{"compound": "a-SiO2 with an OH site density of 4.1 sites/nm²", "system": "reaction [C2H3O2]* + Hf(MeCp)2Me(OMe) → Me* + [C2H3O2]Hf(MeCp)2(OMe) (Hf(MeCp)2Me(OMe) = methoxo(methyl)bis(methylcyclopentadienyl)hafnium) at a full inhibitor layer of acetic acid (bound by AcOH + OH* → C2H3O2* + H2O; 3.4 per nm²), 1.45 nm² cell", "method": "ωB97M-V//r2SCAN+rVV10", "remark": "not checked against measurements; one patch of a glass that a learned potential made; the separated products may be too high; the slab has a lower form", "reaction energy to the fully separated products, referenced to the separated reactants [eV]": -0.62}
{"compound": "Mo(110)/a-SiO2/Mo(110) (+1.8 O/nm²)", "system": "mean line of the regular Si atoms 3 to 5.5 Å from the metal in the amorphous SiO2 in a stack", "method": "LAK ΔSCF on r2SCAN geometries", "remark": "one small model of the interface; the stack has a lower, rebuilt form; the oxide's binding energies are probably too high", "Si 2p XPS peak position in binding energy (E_F = 0, calibrated to one measured peak) [eV]": 103.87}
{"compound": "silicon (Si)", "system": "Zn–Fe defect pair (Zn_Si–Fe_i), charge -1, spin 3/2, about C3v symmetry, nucleus: Si with 4 Si at 2.35 to 2.39 Å and 1 Fe at 2.80 Å, 2.8 Å from the atom with the most spin, mean of 3 alike", "method": "r2SCAN on HSE06 geometries", "net spin within the atom's Voronoi cell [electrons]": -0.025}
{"compound": "gaseous c-C3F6", "system": "name: hexafluorocyclopropane", "method": "binary-encounter-Bethe (BEB) theory on Hartree-Fock orbitals with an ωB97M-V threshold", "remark": "not checked against measurements", "200 eV total electron ionisation (EI) cross-section [Å²]": 9.04, "500 eV total electron ionisation (EI) cross-section [Å²]": 6.12, "1000 eV total electron ionisation (EI) cross-section [Å²]": 3.93}